First-principles data

1. Hf₂CaBa₃Se₈ (space group P3̄m1, no. 164): TPSS hole mass (harmonic mean over directions) 0.743 m_e
2. C₆H₁₈N₈O₆Te₂ (space group P1̄, no. 2): rVV10 (remark: doubtful) hole mass (harmonic mean over directions) 7.638 m_e
3. Pt₃Rb₂S₄ (space group Fmmm, no. 69), -3% biaxial strain in the (001) plane, other dimensions held: DFT (LDA) (remark: doubtful) hole mass (harmonic mean over directions) 0.736 m_e
4. CsBrF₆ (space group R3̄m, no. 166), -1.5% uniaxial strain along [0001]: DFT-r2SCAN (remark: doubtful) hole mass (harmonic mean over directions) 5.888 m_e